formula; symmetry; system; theory; remark; result; experiment
Ta2HfC2Si; I4mm; with the lattice vectors of Ta2NbC2Si; DFT-r2SCAN; -; calculated bandgap energy 0.0 eV; -
ordered In1.5Ga0.5O3; R3; -; DFT-r2SCAN; -; "density ρ 7.125 g/cm3; mean distance to the closest neighbouring atom 2.045 Å; a 5.379 Å; lattice constant c 14.23 Å; average nearest-neighbor distance at the 4-coordinate O site 2.148 Å"; -
Hf2TiSe6; C2/m; -; HSE06+D3(BJ); -; calculated bandgap energy 0.4 eV; -
ZrTiNi2Ge4; P4mm; -; rev-vdW-DF2; -; mean atomic volume 15 Å³/atom; -
ordered Al0.25Ga0.75N; P-43m; -; DFT (LDA); -; mixing energy relative to GaN and AlN in the F-43m structure 1.655 meV per atom; -
AgLiTe; Pnma; -; DFT-PBEsol; doubtful; "average high-frequency dielectric constant 11.57; long-wavelength refractive index n∞ averaged over polarisation directions 3.401"; -
2H-silicon carbide; P63mc; +1% uniaxial deformation along [11-20]; LDA (VWN); -; calculated bandgap energy 2.2 eV; unstrained SiC (2H, P63mc): band gap = 3.2 eV
Pt5In; C2/m; -; DFT-HSE06; -; calculated bandgap energy 0.0 eV; -
MoTaNb2C2; P3m1; -; PET-OMAD-S (machine-learned potential); -; formation energy -0.5 eV atom⁻¹; -
ordered Si0.75Ge0.25O2; Cc; -; DFT-PBEsol; -; mean atomic volume 12 Å³/atom; -
Ba2Ca2SiGeSe8; Pm; with the lattice vectors of Ba2Ca2SiGeS8; DFT-r2SCAN; -; lowest zone-centre optic mode frequency (negative when imaginary) -45.64 1/cm; -
BeZnSi2As4; I-42m; -; PET-OMAD-S (machine-learned potential); -; compression modulus 75 GPa; -